Computed values

According to harmonic transition-state theory on RPBE//rev-vdW-DF2, the reaction NiCp2* → Ni(Cp)* + (Cp)* on Ni/Si-terminated NiSi(111) precovered with 2.6 H per nm² (surface cell area 1.54 nm²) (remark: DFT didn't follow the whole path; may be too fast, as any rise to the separated fragments isn't counted) has a log10 k$_{f}$(200 °C) in s⁻¹ of -2.3, a log10 k$_{f}$(300 °C) in s⁻¹ of 0.5 and a log10 k$_{f}$(400 °C) in s⁻¹ of 2.5.